{"compound": "beta-Ga2O3", "space_group": "C2/m", "system": "substitutional Ti on the Ga site next to substitutional Zn on the Ga site, charge +1, spin 1/2, on the Ga site with 4 O at a mean 1.84 Å and the Ga site with 6 O at a mean 2.00 Å, about C1 symmetry, nucleus: Ga with 6 O at 1.93 to 2.07 Å, 2.04 Å from the atom with the most spin", "method": "DD-PBE0 on HSE06 geometries", "∫(ρ↑ − ρ↓) dV over the atom's Voronoi cell [electrons]": -0.006}